First-principles data

| Crystal | Case | Theory | Highest occupied orbital energy (1.2 Å apart) [eV] | Highest occupied orbital energy (1.3 Å apart) [eV] | Highest occupied orbital energy (1.4 Å apart) [eV] | Highest occupied orbital energy (1.5 Å apart) [eV] | Highest occupied orbital energy (1.6 Å apart) [eV] | Highest occupied orbital energy (1.8 Å apart) [eV] |
|---|---|---|---|---|---|---|---|---|
| an isolated pair of neutral Li and Na atoms | lowest electronic state found | scalar-relativistic r²SCAN | -3.92 | -3.86 | -3.81 | -3.76 | -3.71 | -3.61 |